When strontium zirconium ruthenium oxide (Sr2ZrRuO6) (space group C2/m, no. 12) (+1.5% uniaxial strain along [100], other dimensions held) is calculated with MACE-MPA-0 (machine-learned potential), the E_strain is 2.204 meV per atom and the σ_uniaxial (tensile > 0) is 3.465 GPa.
When a 2D sheet of In4Te2SeS (-0.75% uniaxial strain along a shortest lattice vector) is calculated with GGA-PBE, the E_strain is 0.455 meV per atom and the in-plane uniaxial stress (+ tensile, − compressive) is -0.340 N/m.